Simulation summary

PBEsol on HSE06 geometries gives the Fe_Mg defect in rock salt MgO (charge +2, spin 2, about D4h symmetry, nucleus: Fe with 6 O at 1.90 to 2.09 Å, part of the defect and with the most spin) a net spin on the atom (in its Voronoi cell) of 3.214 electrons. HSE06 gives the Mo_In-Ga_In associate in bixbyite In2O3 [Ia-3] (charge +1, spin 1, on the In site with 6 O at a mean 2.18 Å and the In site with 6 O at a mean 2.19 Å, about C1 symmetry, nucleus: Mo with 6 O at 2.00 to 2.17 Å, part of the defect and with the most spin) a net spin on the atom (in its Voronoi cell) of 1.628 electrons, a net s spin on the atom (in its PAW sphere) of 0.007 electrons, a net p spin on the atom (in its PAW sphere) of -0.001 electrons, a net d spin on the atom (in its PAW sphere) of 1.482 electrons and a net f spin on the atom (in its PAW sphere) of 0.001 electrons. HSE06 gives the C_Si-C_Si associate in 4H-SiC [P63mc] (4H polytype, charge +1, spin 1/2, on the quasi-cubic site of Si and the quasi-cubic site of Si, about C1 symmetry, nucleus: Si with 4 C at 1.87 to 1.90 Å, 1.9 Å from the atom with the most spin) a net spin on the atom (in its Voronoi cell) of 0.007 electrons, a net s spin on the atom (in its PAW sphere) of -0.004 electrons, a net p spin on the atom (in its PAW sphere) of -0.009 electrons and a net d spin on the atom (in its PAW sphere) of 0.011 electrons. HSE06 predicts that the F_O-Cl_O associate in alpha-Al2O3 (charge +1, spin 1/2, about C1 symmetry, nucleus: F with 2 Al at 1.77 to 1.81 Å, part of the defect, 2.51 Å from the atom with the most spin) (remark: this charge is never the stable one) has a net spin on the atom (in its Voronoi cell) of 0.148 electrons, a net s spin on the atom (in its PAW sphere) of 0.014 electrons and a net p spin on the atom (in its PAW sphere) of 0.041 electrons. HSE06 gives Al on Y's site next to Si on Y's site in cubic Y2O3 [Ia-3] (charge 0, spin 1/2, on the Y site with 6 O at a mean 2.28 Å and the Y site with 6 O at a mean 2.28 Å, about C1 symmetry, nucleus: Y with 6 O at 2.22 to 2.79 Å, 3.91 Å from the atom with the most spin) (remark: this charge is never the stable one) a net spin on the atom (in its Voronoi cell) of 0.215 electrons, a net s spin on the atom (in its PAW sphere) of 0.015 electrons, a net p spin on the atom (in its PAW sphere) of 0.040 electrons, a net d spin on the atom (in its PAW sphere) of 0.086 electrons and a net f spin on the atom (in its PAW sphere) of 0.003 electrons. DD-PBE0 on HSE06 geometries gives the Cd_Ge defect in tetragonal GeO2 (charge 0, spin 1, about D2h symmetry, nucleus: Cd with 6 O at 2.04 to 2.06 Å, part of the defect and with the most spin) a net spin on the atom (in its Voronoi cell) of 0.323 electrons. DD-PBE0 on HSE06 geometries gives B on Si's site next to Si on N's site in β-Si3N4 [P63/m] (charge +1, spin 1/2, on the N site with 3 Si at a mean 1.73 Å, about C1 symmetry, nucleus: Si with 4 N at 1.72 to 1.75 Å, 4.04 Å from the atom with the most spin) a net spin on the atom (in its Voronoi cell) of 0.011 electrons. HSE06 gives the Si_La-Ge_La associate in hexagonal La2O3 (charge -1, spin 1/2, about C1 symmetry, nucleus: Si with 4 O at 1.62 to 1.68 Å and 1 La at 3.22 Å, part of the defect, 4.25 Å from the atom with the most spin) (remark: this charge is never the stable one) a net spin on the atom (in its Voronoi cell) of 0.002 electrons, a net s spin on the atom (in its PAW sphere) of 0.001 electrons and a net p spin on the atom (in its PAW sphere) of 0.001 electrons. HSE06 gives the Ta_Ge defect in alpha-Ge (at the measured lattice, charge -1, spin 1, about Td symmetry, nucleus: Ge with 4 Ge at 2.44 to 2.45 Å, 6.19 Å from the atom with the most spin, mean of 12 alike) a net spin on the atom (in its Voronoi cell) of 0.004 electrons and a net p spin on the atom (in its PAW sphere) of 0.001 electrons. r2SCAN on HSE06 geometries gives Y on Hf's site next to Zr on Hf's site in HfO2 [Pca21] (charge +1, spin 1, about C1 symmetry, nucleus: Y with 7 O at 2.14 to 2.42 Å, part of the defect, 4.63 Å from the atom with the most spin) (remark: the electron may be partly the host's own) a net spin on the atom (in its Voronoi cell) of 0.002 electrons. r2SCAN on HSE06 geometries predicts that the Sn_Si-Se_Si associate in diamond cubic Si (charge +1, spin 1/2, about C3v symmetry, nucleus: Si with 3 Si at 2.34 Å and 1 Se at 2.51 Å, with the most spin, mean of 3 alike) (remark: probably depends on the cell's size) has a net spin on the atom (in its Voronoi cell) of 0.128 electrons. PBEsol on HSE06 geometries predicts that the N_O-F_O associate in ordered Hf0.5Zr0.5O2 [Pc] (polar orthorhombic phase, Hf and Zr in alternate (001) planes, charge +1, spin 1/2, on the O site with 1 Hf and 2 Zr at a mean 2.11 Å and the O site with 2 Hf and 1 Zr at a mean 2.11 Å, about C1 symmetry, nucleus: F with 2 Zr at 2.14 to 2.29 Å and 1 Hf at 2.31 Å, part of the defect, 2.85 Å from the atom with the most spin) (remark: this charge is never the stable one) has a net spin on the atom (in its Voronoi cell) of -0.002 electrons. r2SCAN on HSE06 geometries gives the Ag_Si defect in zinc blende Si0.5Ge0.5 (an ordered alloy, charge 0, spin 1/2, about Cs symmetry, nucleus: Si with 4 Ge at 2.36 to 2.40 Å, 4.78 Å from the atom with the most spin) (remark: not the lowest state that a search found; not HSE06's ground state; may be spin-contaminated; sensitive to the k-mesh) a net spin on the atom (in its Voronoi cell) of -0.016 electrons. r2SCAN on HSE06 geometries predicts that the Li_Ga-Cl_O associate in monoclinic Ga2O3 (charge 0, spin 1/2, on the Ga site with 4 O at a mean 1.84 Å and the O site with 3 Ga at a mean 1.91 Å, about C1 symmetry, nucleus: Ga with 4 O at 1.83 to 1.86 Å, 3.22 Å from the atom with the most spin) has a net spin on the atom (in its Voronoi cell) of -0.003 electrons. r2SCAN on HSE06 geometries predicts that the Nb_Ga defect in zinc blende GaP (charge +1, spin 1/2, about D2d symmetry, nucleus: P with 4 Ga at 2.35 to 2.36 Å, 5.96 Å from the atom with the most spin, mean of 8 alike) has a net spin on the atom (in its Voronoi cell) of 0.003 electrons. PBEsol on HSE06 geometries gives the Cu_i-Sn_Si associate in alpha-quartz SiO2 [P3221] (charge 0, spin 1/2, about C1 symmetry, nucleus: Si with 4 O at 1.59 to 1.62 Å, 3.21 Å from the atom with the most spin) (remark: this charge is never the stable one) a net spin on the atom (in its Voronoi cell) of 0.004 electrons.